formula & symmetry & system & method & remark & result \\
\hline
gas-phase reaction HfCl3(OtBu) → HfCl2(OtBu) + Cl & - & - & a collision-limit estimate on r2SCAN-D4//PBE0-D3(BJ) & not checked against measurements & upper limit of log10 k∞ (k∞ in s⁻¹) at 200 °C -38.8; upper limit of log10 k∞ (k∞ in s⁻¹) at 300 °C -29.0; upper limit of log10 k∞ (k∞ in s⁻¹) at 400 °C -22.1 \\
*CH$_{2}$CHCHC → *CHCHCHC + *H over Ru(0001) & - & - & RPBE//rev-vdW-DF2 & - & reaction barrier measured from the adsorbed reactant 0.42 eV \\
InGaZnO$_{4}$ in the amorphous phase & - & O atom (bonded to 1 In and 2 Ga; 3.83 Å from the defect) at interstitial H (charge +1; as a hydroxyl; nearest metals Zn at 2.3 Å, Ga at 2.4 Å, Zn at 2.8 Å, In at 3.0 Å and Ga at 3.1 Å) & r2SCAN & not checked against measurements; a learned potential made the glass; the structure isn't a minimum in HSE06; includes a lasting rearrangement of the glass; without the cell's charged background, about 0.2 eV higher per unit of positive charge; with the core hole its sign may differ & initial-state O 1s binding energy relative to the average for oxygen in the defect-free film 0.60 eV; O 1s binding energy shift without final-state effects, relative to the same atom in the absence of the defect 0.16 eV \\
W on Ga's site near the interface of amorphous SiO2 on amorphous InGaZnO4 (model 2) & - & 2.5 Å into the amorphous InGaZnO4 from interface 1 & TASK & one site in one model; shallow levels aren't counted; includes a wider rearrangement of the stack & stable charge state q at E$_{F}$ = E$_{V}$ (amorphous InGaZnO$_{4}$) 3 e; stable defect charge for the Fermi level at the bottom of the conduction band of amorphous InGaZnO$_{4}$ 2 e \\
AlH$_{3}$Cl(ads) → AlH$_{3}$(ads) + Cl(ads) on NiAl(110) with mixed Al/Ni termination & - & - & rev-vdW-DF2 & this method missed its lab check; no saddle was found on the path; the top lies below the separated reactants or products & forward barrier on the proposed reaction coordinate, measured from the adsorbed reactant 0.51 eV \\
loss of Cl⁻ from PClBr$_{2}$ on gas-phase electron attachment to leave neutral PBr$_{2}$ & - & - & B2GP-PLYP-D3(BJ)//ωB97X-D3(BJ) & not checked against measurements & thermodynamic energy threshold E$_{thr}$ at 0 K -0.38 eV \\
gaseous HfCl2I & - & name: dichloroiodohafnium & CCSD(T)//ωB97X-D3(BJ) & not checked against measurements; probably a little low, as the bonds to iodine come out too short & vertical electron affinity 1.39 eV; VDE of the anion 1.53 eV \\
a-InGaZnO (In:Ga:Zn = 5:1:6) & - & O atom (neighbours Zn at 1.96 Å (which has 3 O), Zn at 1.97 Å (4 O), In at 2.11 Å (5 O), In at 2.16 Å (5 O); 2.71 Å from the defect) at an O vacancy (charge 0; the missing O was bonded to 2 In and 2 Zn; nearest metals Zn at 1.7 Å, In at 1.8 Å, In at 2.0 Å, Zn at 2.4 Å and Zn at 3.1 Å) & LAK with a full core hole on r2SCAN geometries & such values missed their lab check; a learned potential made the glass & O K-edge NEXAFS onset shift referenced to the same atom without the defect -0.01 eV; E$_{centroid}$(with defect) − E$_{centroid}$(without defect) for the same atom's O K-edge absorption -0.08 eV \\
polar orthorhombic HfO$_{2}$ (space group Pca2_1) with 3.12% of the cations replaced by V and 1.56% of the anions replaced by N & - & stress-free, one quasi-random Hf31VO63N cell, uniform polarization reversal with oxygen crossing the cation planes, through Pbcm & r2SCAN+rVV10 & this method missed its lab check; real films switch at far lower fields & intrinsic E$_{c}$ from the steepest slope of the path (forward) 16.6 MV/cm; backward intrinsic coercive field (maximum-slope estimate from the switching path) 16.6 MV/cm \\
amorphous SiCN:H dielectric whose H atomic fraction is 39% (represented by Si$_{36}$N$_{22}$C$_{28}$H$_{54}$) & - & reaction Si-H + HF → Si-F + H2 of one molecule with one Si-H bond, at one 1.47 Å bond picked as typical, with the attacked Si bonded to 1 H and 3 N, and the leaving H to 1 Si & r2SCAN on r2SCAN+rVV10 geometries & not checked against measurements; the glass is a bond-switching model & relative energy ΔE of the reactant complex (free gas + empty glass = 0) -0.36 eV \\
NbCl$_{5}$ + SiH$_{3}$ → NbCl$_{4}$ + SiH$_{3}$Cl (abstraction, gas phase) & - & - & ωB97X-D3(BJ) & - & Δ$_{r}$S(298 K, 1 bar) 19.3 J/(mol K); reaction zero-point energy change ΔE$_{ZPE}$ 8.5 kJ/mol \\
a-SiO$_{2}$ slab with 4.1 surface OH per nm² & - & reaction O-H* + TaCl5 → O-TaCl4* + HCl at a full inhibitor layer of (dimethylamino)trimethylsilane (bound by SiMe3(NMe2) + H* → SiC3H9* + C2H7N; 2.8 per nm²), 1.45 nm² cell & rev-vdW-DF2//r2SCAN+rVV10 & not checked against measurements; one patch of a glass that a learned potential made; the slab has a lower form & E$_{TS}$ − E(separated reactants) 1.81 eV; activation barrier relative to the adsorbed state 2.29 eV; shift of the transition-state energy by the inhibitor, inhibited less uninhibited surface, each at its best site 2.09 eV; reaction energy from the separated reactants to the adsorbed products 0.56 eV; overall reaction energy, separated reactants to separated products 0.77 eV \\
otherwise clean GaN(11-20) & - & reaction H2O(g) + H* → OH* + H2(g) (exchange with a surface group; the molecule's H atom bonds to the surface group's H atom, and the rest of the molecule stays on the surface) at a surface Ga atom, 1.14 nm² cell & transition-state theory on r2SCAN+rVV10 & not checked against measurements; the barrier may be largely the molecule's release from another site & log10 of the barrier-crossing rate in s⁻¹ per vacant site from the gas phase at 700 °C and 1 Torr 1.9; log10 of the barrier-crossing rate in s⁻¹ per vacant site from the gas phase at 900 °C and 1 Torr 2.0; log10 of the barrier-crossing rate in s⁻¹ per vacant site from the gas phase at 1100 °C and 1 Torr 2.1; decadic logarithm of the unimolecular rate constant (s⁻¹) for reaction of the adsorbed complex at 700 °C 4.3; decadic logarithm of the unimolecular rate constant (s⁻¹) for reaction of the adsorbed complex at 900 °C 5.9; decadic logarithm of the unimolecular rate constant (s⁻¹) for reaction of the adsorbed complex at 1100 °C 7.0 \\
a-Si$_{3}$N$_{4}$ with an areal density of 4.3 per nm² for NH$_{2}$ and 4.3 per nm² for NH & - & CF3C2H4SH adsorbed, 1.16 nm² cell & rev-vdW-DF2//r2SCAN+rVV10 & not checked against measurements; one patch of a glass that a learned potential made; the slab has a lower form & non-dissociative adsorption energy (negative if bound) -0.72 eV \\
CoCl$_{2}$ (10$\bar{1}$4) & - & reaction Co* + 2 Cl* + PEt3(g) → Co vacancy + CoCl2(PEt3)(g) at a top Co atom (originally bonded to 5 Cl), 1.49 nm² cell & ωB97M-V//r2SCAN+rVV10 & not checked against measurements; another spin state is close in energy & overall reaction energy per removed atom 1.67 eV \\
the third transition state in the aqueous oxidation of the Ge-Si bond of Ge(OH)2F-SiH3 (a cluster model of SiGe) by H2O2 & - & 3 further explicit waters, etchant at 1 mol/L, multistep oxidation; at this point: H transfer & ωB97M-V/SMD//B3LYP-D4 & - & IAO-derived charge of the germanium center 0.92 e; leaving Si atom charge (IAO) 1.02 e \\
Cl at the Σ9 (221)[1-10] symmetric tilt grain boundary in fcc Rh & - & one solute atom per 0.87 nm² & r2SCAN & not checked against measurements; the host has moments that may be an artifact & FS segregation energy with the solute staying at the site exposed by cleavage, substitutional site in bulk Rh as zero (negative = bound) -4.21 eV \\
intermediate formed during In–N scission of the InN model cluster InCl$_{2}$(H$_{2}$O)-NH$_{2}$ by aqueous HF & - & 3 further explicit waters, etchant at 1 mol/L, a path on which the metal first binds the new group; at this point: with the bond whole and a new group other than water on the metal & ωB97M-V/SMD//B3LYP-D4 & - & Wiberg bond index (WBI) for the In-N bond to the departing group 0.34; IAO-derived charge of the indium center 1.35 e; leaving N atom charge (IAO) -0.81 e; Wiberg bond order of the new In–F bond 0.38 \\
IrAl & Pm$\bar{3}$m, no. 221 & freestanding 0.64 nm (110) film, 3 atomic layers, with 7.9 Cl atoms/nm² adsorbed in an ordered layer on the top face, 300 K, current along [001], by projection on atomic spheres & r2SCAN & the adsorbed atoms are so close that they probably repel and overlap & ballistic conductance fraction on the Cl adatoms 3.3 %; layer-resolved ballistic conductance fraction (layer 1 from the top, mixed Al–Ir plane) 27.4 %; layer-resolved ballistic conductance fraction (layer 2 from the top, mixed Al–Ir plane) 29.4 %; layer-resolved ballistic conductance fraction (layer 3 from the top, mixed Al–Ir plane) 39.9 % \\
gas-phase reaction BH2(NH2) → BH2 + NH2 & - & - & r2SCAN-D4//PBE0-D3(BJ) & not checked against measurements & bond dissociation enthalpy at 298 K 568.7 kJ/mol \\
stack of α-In2Se3-type In2S3 (fourfold side down), α-In2Se3-type In2S3 (fourfold side down) and α-In2Se3-type In2S3 (fourfold side up) (bottom to top) in AbBcA BcCaB CbAaC stacking & - & sites lettered from the bottom, anions in capitals & rev-vdW-DF2 with spin-orbit coupling & not checked against measurements; rough, as the gap is nearly or fully closed & layer-projected weight of the conduction band minimum (CBM) on layer 2 from the bottom 10 %; layer-projected weight of the conduction band minimum (CBM) on layer 3 from the bottom 2 % \\
Ag at the Σ9 (111)/(-1-15)[1-10] asymmetric tilt grain boundary in fcc Cu & - & substituting on the most open Cu site, one solute atom per 1.00 nm² & r2SCAN & this method missed its lab check & dopant or impurity segregation energy, bulk Cu substitutional site as zero (negative if trapped) -0.44 eV \\
HCl/Ir(111), clean surface & - & coverage 0.98 per nm², intact & r2SCAN+rVV10 & at best metastable, as a reacted form is lower in r2SCAN+rVV10 & net charge of the adsorbed species by Bader partitioning 0.09 e; ΔΦ -0.53 eV \\
isolated neutral Mn–Kr atom pair & - & lowest electronic state found, classical scattering by the repulsive part of the potential, by centre-of-mass energy & scalar-relativistic PBE0 & not checked against measurements & diffusion cross section at 100 eV 3.96 Å²; diffusion cross section at 300 eV 2.42 Å²; diffusion cross section at 1000 eV 1.28 Å²; diffusion cross section at 3000 eV 0.637 Å² \\